First-principles data

Compound  Space group  System  Theory  Energy relative to the unstrained cell [meV/atom]  Shear stress [GPa]
AlGa3N4  No. 8  +3% shear strain between [001] and [010]  PET-MAD-S 1.6 (machine-learned potential)  3.643  3.502